crystal	symmetry	theory	result
AgInS2	R-3m	r2SCAN	electrons per atom (filled shells, Ag 4d) 9.8; band centre from the valence band top (filled shells, Ag 4d) -3.10 eV; electrons per atom (filled shells, In 5s) 0.9; band centre from the valence band top (filled shells, In 5s) -5.86 eV; electrons per atom (filled shells, In 5p) 1.6; electrons per atom (filled shells, S 3p) 4.7
K2SnSi3O9	P63/m	r2SCAN	electrons per atom (filled shells, K 3p) 6.0; band centre from the valence band top (filled shells, K 3p) -11.38 eV; electrons per atom (filled shells, Sn 5s) 0.6; band centre from the valence band top (filled shells, Sn 5s) -7.02 eV; electrons per atom (filled shells, Sn 5p) 0.9; band centre from the valence band top (filled shells, Sn 5p) -4.36 eV